Q: What does ωB97M(2)//PBE0-D3(BJ) give for the gas-phase reaction GaCl3(NCMe) → GaCl3 + MeCN (NCMe: acetonitrile) (remark: this method missed its lab check)?
A: The bond dissociation enthalpy at 298 K is 86.8 kJ/mol.